Calculated properties

With LAK with a full core hole on r2SCAN geometries, we obtain for an O atom (neighbours In at 2.11 Å (which has 5 O), In at 2.14 Å (5 O), In at 2.33 Å (6 O), In at 2.39 Å (6 O); 2.53 Å from the defect) at an O vacancy (charge +2; the missing O was bonded to 3 In; nearest metals In at 2.3 Å, In at 2.3 Å, In at 2.6 Å, In at 3.0 Å and In at 3.5 Å) in amorphous In$_{2}$O$_{3}$ (broadened by 1 eV, energy scale aligned to the experimental peak of ZnO) (remark: such values missed their lab check; a learned potential made the glass; includes a lasting rearrangement of the glass) an onset of the O K-edge absorption (where the cross-section reaches 0.25 Mb) of 530.66 eV, a centroid of the O K-edge absorption (over 528 to 548 eV) of 538.20 eV, a peak energy of the O K-edge absorption (1st of 3 peaks) of 534.2 eV, a peak energy of the O K-edge absorption (2nd of 3 peaks) of 539.0 eV and a peak energy of the O K-edge absorption (3rd of 3 peaks) of 542.6 eV.
Calculations on an O vacancy near the interface of SiO2 on the polar faces of 4H-SiC (model 3) (0.6 Å into the amorphous SiO2 from interface 1, the Si face, (0001), of 4H-SiC against SiO2, total charge 0, reaction: Si-Si + H2 → Si-H + H-Si) with RPBE (remark: one path at one site in one model; not checked against measurements) yield a forward barrier of 2.77 eV, a reverse barrier of 1.18 eV and a reaction energy (final less initial state) of 1.59 eV.
With DFT (r2SCAN), we obtain for an As dangling bond (backed by one As, one Ga and one In) with added Br near the interface of Al$_{2}$O$_{3}$ on As-terminated In$_{0.5}$Ga$_{0.5}$As(001) (0.9 Å below the upper Al$_{2}$O$_{3}$/As-terminated In$_{0.5}$Ga$_{0.5}$As(001) interface (interface 1), in the In$_{0.5}$Ga$_{0.5}$As) (remark: one site in one model; the site was built around H, so may be tight; a lower structure may be missing; the passivant also bonds to other atoms; not checked against measurements) a passivation reaction energy (negative if exothermic) exchanging atoms with Br2 molecules (Fermi level at mid-gap of In0.5Ga0.5As) of -0.85 eV and a passivation reaction energy (negative if exothermic) from HBr, releasing 1/2 H2 (Fermi level at mid-gap of In0.5Ga0.5As) of -0.32 eV.
Calculations on Ta at the Ga position (Ta$_{\mathrm{Ga}}$) in zinc blende GaP (spin magnetic moments of 0 and 1 μB in charge states +2 and +1, respectively) with HISS (remark: this method missed its lab check) yield a transition level above valence band (+2/+1) of 0.34 eV and a transition level below conduction band (+2/+1) of 2.20 eV.
Calculations on the splitting of surface-bound H$_{2}$O$_{2}$ into 2 surface-bound OH fragments on the (110) face of molybdenum already carrying 3.6 PF$_{3}$ per square nanometer (1.12 nm² surface supercell) with harmonic transition-state theory on optB88-vdW//rev-vdW-DF2 (remark: the same calculation in rev-vdW-DF2 missed its lab check on clean surfaces' barriers; a lower path, on which other bonds change too, may exist; no saddle, as the path falls straight to the products; may be too fast, as any rise to the separated fragments isn't counted; a reactant or product has no intact minimum) yield a log10 of the backward rate constant in s⁻¹ (300 °C, per site at unit coverages) of -34.9.
Calculations on the reaction WOF* → WF* + O* on Si-terminated tetragonal WSi2(112) precovered with 9.6 F per nm² (1.24 nm² cell) with RPBE//rev-vdW-DF2 (remark: the surface itself rearranges; the layer rearranges into a higher form than its reference, and a lower one may exist; the barrier may be too high, as the path starts above the reactants' lowest state; may include a further rebuilding of the surface) yield an activation barrier from the adsorbed reactant of 1.51 eV.
With r2SCAN on r2SCAN+rVV10 geometries, we obtain for a Si atom (bonded to 4 O, and to N of the surface) of intact adsorbed Si(OEt)4 on bare TiN(100) (coverage 0.86 per nm²) (remark: the hole is probably overscreened in this small cell) a Bader charge of Si (with the core hole, counting its charge) of 2.94 e and an adsorbate's gain of Bader electrons with the core hole (which overstates the charge transfer) of 0.87.
Calculations on Zn at the Al position neighboring Zn at the Al position (Zn$_{\mathrm{Al}}$–Zn$_{\mathrm{Al}}$) in alpha-Al$_{2}$O$_{3}$ (ground-state configuration in each charge state) with HSEsol (remark: not checked against measurements) yield a relaxation volume (charge 0) of 8.8 Å³.
With r2SCAN+rVV10//rev-vdW-DF2, we obtain for the reaction Ta(CH3)3Cl2* → Ta(CH3)2Cl2* + CH3* on Si-terminated TaSi2(10-12) precovered with 17.7 Ta per nm² (1.53 nm² cell) (remark: the same calculation in rev-vdW-DF2 missed its lab check on clean surfaces' barriers; the surface itself rearranges; it may split as it lands; the layer has a lower arrangement that the search missed; the saddle is mainly another motion than the bond's breaking) an activation barrier from the adsorbed reactant of 0.39 eV.
Calculations on gaseous ZnEt(nBu) (name: butyl(ethyl)zinc) with binary-encounter-Bethe (BEB) theory on G0W0 levels//ωB97X-D3(BJ) (remark: not checked against measurements) yield a total electron-impact ionization cross section at 10 eV of 0.223 Å², a total electron-impact ionization cross section at 12 eV of 0.791 Å², a total electron-impact ionization cross section at 15 eV of 3.06 Å², a total electron-impact ionization cross section at 20 eV of 7.69 Å², a total electron-impact ionization cross section at 30 eV of 14.4 Å² and a total electron-impact ionization cross section at 50 eV of 19.9 Å².
With HSE06 on r2SCAN geometries, we obtain for a Zn atom (bonded to 4 O; 3.64 Å from the defect) at an O vacancy holding two H (charge 0; as two H on metals; the missing O was bonded to 2 In, 1 Ga and 1 Zn; nearest metals Zn at 2.1 Å, Ga at 2.1 Å, In at 2.2 Å, In at 2.3 Å and In at 3.4 Å) in amorphous In-Ga-Zn oxide (In:Ga:Zn = 5:1:3) (remark: such values missed their lab check; a learned potential made the glass) a quadrupole coupling C_Q of ⁶⁷Zn of -17.8 MHz.
With DFT (r2SCAN), we obtain for an O atom (bonded to 3 In and 1 Zn; 3.76 Å from the defect) at interstitial H (charge +1; as a hydroxyl; nearest metals Zn at 2.5 Å, In at 2.6 Å, In at 2.6 Å, Zn at 2.7 Å and In at 2.8 Å) in non-crystalline In-Zn oxide of metal composition In:Zn = 2:1 (remark: not checked against measurements; a learned potential made the glass; without the cell's charged background, about 0.2 eV higher per unit of positive charge; with the core hole its sign may differ) an initial-state O 1s binding-energy shift (relative to its element's mean in the defect-free film) of 0.60 eV and an initial-state O 1s binding-energy shift (relative to the same atom without the defect) of 0.23 eV.
Calculations on an O atom (bonded to 1 In and 2 Ga; 3.45 Å from the defect) at interstitial H (charge +1; as a hydroxyl; nearest metals In at 2.6 Å, In at 2.6 Å, In at 2.6 Å, Zn at 2.7 Å and Zn at 3.0 Å) in InGaZnO$_{4}$ (amorphous, quench rate = 3 K/ps) with LAK on r2SCAN geometries (remark: such values missed their lab check; a learned potential made the glass) yield a quadrupole coupling C_Q of ¹⁷O of 3.89 MHz.
With LAK on r2SCAN geometries, we obtain for a Zn atom (bonded to 5 O; to 4 O without the defect; 3.35 Å from the defect) at interstitial H (charge -1; as H on metal; nearest metals Zn at 1.6 Å, Zn at 1.9 Å, In at 2.2 Å, Zn at 3.0 Å and Zn at 3.1 Å) in non-crystalline In-Zn oxide of metal composition In:Zn = 1:3 (remark: such values missed their lab check; a learned potential made the glass; usually not the lowest form at this charge; the sign means little, as η is near 1) a quadrupole coupling C_Q of ⁶⁷Zn of -10.7 MHz.
Calculations on the reaction F* + SiF3* → SiF4 (ligand's removal by a reducing agent's fragment; following SiF4 → SiF3* + F*; the grafted Si is bonded to two Cu of the surface) on clean copper (111) surface (surface cell area 0.88 nm²) with r2SCAN+rVV10 yield a Si-F distance at the transition state (a bond that the reaction forms) of 2.11 Å, a Si-Cu distance at the transition state (a bond that the reaction breaks, shorter of two) of 2.93 Å, a Si-Cu distance at the transition state (a bond that the reaction breaks, longer of two) of 4.99 Å, a F-Cu distance at the transition state (a bond that the reaction breaks, shortest of 3) of 2.09 Å, a F-Cu distance at the transition state (a bond that the reaction breaks, longest of 3) of 2.57 Å and a lower bound on the transition state's imaginary frequency of 155 cm-1.
With DD-RSH-CAM, we obtain for Ru at the Ge position (Ru$_{\mathrm{Ge}}$) in alpha-quartz GeO$_{2}$ [P3$_{1}$21, No. 152] a classical barrier to nonradiative capture (electron capture at charge +1) of 2.63 eV.
Calculations on an ordered monolayer of the phosphonic acid C6H7O3P (R-PO(OH)2 → RPO3H* + ½ H2, R = phenyl) on bare Rh(111) (3.22 molecules per nm², 1 per cell) with r2SCAN+rVV10 on rev-vdW-DF2 geometries (remark: this kind of calculation missed its lab check; such changes were mostly too negative) yield a change in work function on coating of -1.57 eV.
With HSE06 on r2SCAN geometries, we obtain for an In atom (with a share of the trapped electrons; neighbours O at 2.10, 2.10 and 2.19 Å; nearest metal In at 3.02 Å; 1.81 Å from the defect) at an O vacancy (charge 0; the missing O was bonded to 2 In and 2 Zn; nearest metals In at 1.8 Å, In at 1.9 Å, Zn at 2.0 Å, Zn at 2.6 Å and Ga at 3.7 Å) in amorphous In-Ga-Zn-O (In:Ga:Zn = 5:1:6) (remark: such values missed their lab check, which had only other elements; a learned potential made the glass) a quadrupole coupling C_Q of ¹¹⁵In of -304 MHz and a field-gradient asymmetry η of 0.44.
With optB86b-vdW on r2SCAN geometries, we obtain for dissolved Re in NbN [P-6m2] (rich limits set by the pure elements or spontaneous vacancies, ignoring other compounds) (remark: the same calculation in r2SCAN missed its lab check) an equilibrium activation energy of diffusion by Nb vacancies, from its most stable site (Nb-rich) of 6.69 eV and an equilibrium activation energy of diffusion by Nb vacancies, from its most stable site (N-rich) of 4.02 eV.
With TASK, we obtain for O_i point defect near the interface of a-ZrO$_{2}$ on a-Al$_{2}$O$_{3}$ (within amorphous ZrO$_{2}$, 5.3 Å off interface 1, attached to 3 Zr in charge state q = +2, to 3 Zr in charge state q = -2) (remark: one site in one model; not converged with the cell's size; its depth differs with its charge; the same calculation in HSE06 missed its lab check) a transition level above valence band of amorphous ZrO2 (0/-2) of 1.17 eV.
Calculations on C overlayer of adatoms on Al-terminated Ni$_{2}$Al$_{3}$(10-11) (1.21 nm² surface supercell) with optB88-vdW//rev-vdW-DF2 (remark: not checked against measurements; the surface itself rearranges; at best metastable in rev-vdW-DF2; lies above a mixture of thinner and denser layers in rev-vdW-DF2) yield a mean formation energy per adsorbate (10.8 per nm², against CH4(g) and H2(g)) of 1.99 eV.
With DFT (r2SCAN), we obtain for a Ga atom (bonded to 4 O; 3.74 Å from the defect) at an O vacancy (charge 0; the missing O was bonded to 2 Ga and 1 Zn; nearest metals Ga at 1.5 Å, Ga at 1.6 Å, Zn at 3.3 Å, Ga at 3.3 Å and Ga at 3.5 Å) in non-crystalline Ga-Zn oxide of metal composition Ga:Zn = 2:1 (remark: not checked against measurements; a learned potential made the glass; with the core hole its sign may differ) an initial-state Ga 1s binding-energy shift (relative to its element's mean in the defect-free film) of -0.08 eV and an initial-state Ga 1s binding-energy shift (relative to the same atom without the defect) of -0.27 eV.
With HSE06 ΔSCF on r2SCAN+rVV10 geometries, we obtain for an N atom (in a molecule with no bond to the surface; bonded to H and 2 C) of intact adsorbed imidazole on α-cristobalite SiO$_{2}$(101) surface with 2.4 OSi(CH3)3 and 2.4 OH groups per nm² (adsorbate coverage of 0.61 per nm²) (remark: its lab check passed, but had no case like this; one of several forms of this termination) a core-level N 1s binding energy (from the vacuum level of the adsorbate-free surface, calibrated to one measured line) of 406.01 eV.
With r2SCAN on r2SCAN+rVV10 geometries, we obtain for a surface Ta atom (bonded to H and 10 Ta, and to C of the adsorbate; 0.2 Å above the adsorbate-free surface's top heavy atom; one of 2 alike) beside reacted Ru(EtCp)2 (split into C14H17Ru (on Ta) and H (on Ta)) on pristine tantalum (110) substrate (adsorbate coverage of 0.81 per nm²) (remark: other products may be lower) a Bader charge of Ta (ground state) of 0.20 e and a Bader charge of Ta (with the core hole, counting its charge) of -0.53 e.